Computed values

* lutetium cobalt ruthenium boride Lu2CoRu5B4 in Cmmm: DFT-PBEsol average nearest-neighbor distance around Ru (CN = 4) 2.156 Å